Calculated properties

Calculations on KCuO (Cmcm) with r2SCAN meta-GGA yield a formation energy of -1.07 eV/atom.